Calculated properties

Formula & Space group & Case & Theory & ΔE_f [eV] \\
\hline
cubic TiVFeCo & F4̄3m & neutral vanadium-on-Ti antisite, 32-atom supercell, referenced to the pure elements & PBEsol & 0.64 \\